Q: What does PBEsol on rescaled r²SCAN geometries give for a pair of substitutional Al and F atoms on the Cu sublattice of Cu [Fm-3m] (108-site supercell, 4.05 Å apart, on lattice sites 3.57 Å apart, sharing no host neighbours) (remark: the same calculation in r2SCAN missed its lab check on indium's pairs in Cu and Ag)?
A: The binding energy (positive if they attract) is 0.023 eV.